1. rhombohedral VHf3N4 in R-3m, pressurized to 1.5 GPa: vdW-DF-cx density of states within about 0.2 eV of the Fermi level 0.446 states/eV per atom
2. hexagonal TlIn2 in P6/mmm, in the TlBi2 lattice: vdW-DF-cx density of states within about 0.2 eV of the Fermi level 0.540 states/eV per atom, mean Fermi velocity 9.045 10⁵ m/s
3. trigonal Ga2S2Se in P-3m1, pressurized to 4 GPa: PBE+D3(BJ) density of states within about 0.2 eV of the Fermi level 0.416 states/eV per atom
4. C54-TiSi2, [100] axis strained uniaxially by +2.4%: r2SCAN density of states within about 0.2 eV of the Fermi level 0.321 states/eV per atom
5. trigonal FeRhNi2 in P3m1: PW91 density of states within about 0.2 eV of the Fermi level 1.545 states/eV per atom, mean Fermi velocity 2.088 10⁵ m/s, spin polarisation near the Fermi level -35.70 %, largest spin moment on one atom 2.705 μB
6. cubic Ni2AgSn in Fm-3m: PBEsol density of states within about 0.2 eV of the Fermi level 0.551 states/eV per atom, mean Fermi velocity 6.293 10⁵ m/s
7. trigonal Al2Cu in P-3m1: WC density of states within about 0.2 eV of the Fermi level 0.227 states/eV per atom, mean Fermi velocity 10.55 10⁵ m/s
8. tetragonal CdSnO2 in P4/nmm, in the ZnSnO2 lattice: PBE+D3 density of states within about 0.2 eV of the Fermi level 0.175 states/eV per atom
9. hexagonal YPt5 in P6/mmm: LDA density of states within about 0.2 eV of the Fermi level 0.717 states/eV per atom
10. delta′-NbN in P63/mmc, +2% biaxial strain in the (0001) plane: r2SCAN density of states within about 0.2 eV of the Fermi level 0.200 states/eV per atom, mean Fermi velocity 4.677 10⁵ m/s, energy relative to the unstrained cell 18.82 meV/atom, mean in-plane stress, positive in tension 13.93 GPa
11. B2 PdIn: PBEsol density of states within about 0.2 eV of the Fermi level 0.347 states/eV per atom, mean Fermi velocity 10.45 10⁵ m/s
12. orthorhombic ordered Hf0.5Ti1.5N in Amm2: PBEsol density of states within about 0.2 eV of the Fermi level 0.475 states/eV per atom
13. hexagonal CaCu5 in P6/mmm: LDA density of states within about 0.2 eV of the Fermi level 0.433 states/eV per atom
14. tetragonal ordered LiFeP0.5As0.5 in P4mm, +3% (110) biaxial strain: r2SCAN density of states within about 0.2 eV of the Fermi level 0.518 states/eV per atom
15. cubic RhO2 in Fm-3m: PBEsol density of states within about 0.2 eV of the Fermi level 0.463 states/eV per atom, mean Fermi velocity 4.607 10⁵ m/s, energy relative to the rutile structure 291.9 meV/atom
16. hexagonal Ru2CO in P-6m2: LDA density of states within about 0.2 eV of the Fermi level 0.898 states/eV per atom